monoclinic BeCdSe2 [Cm] (-1.5% biaxial strain in the (010) plane) was studied in mBEEF, where its calculated energy band gap equals 2.40 eV.
Within HSE06, hexagonal MgGeS2 [P6_3mc] (on the lattice of MgSnS2) is found to have a calculated energy band gap of 2.15 eV.
Within HISS, tetragonal SrAu4ZnIn [I-4m2] is found to have a calculated energy band gap of 0.00 eV.
Rh3In2S2 shandite was studied in vdW-DF3-opt1, where its calculated energy band gap equals 0.00 eV.